Al<sub>4</sub>CdHgO<sub>8</sub> (space group F-43m) was studied in r2SCAN, where its modulus of elasticity in shear equals 66 GPa and its Young's modulus equals 177 GPa. sodium perrhenate (NaReO<sub>4</sub>) (space group F-43m) was studied in PBE, where its modulus of elasticity in shear equals 2 GPa and its Young's modulus equals 7 GPa.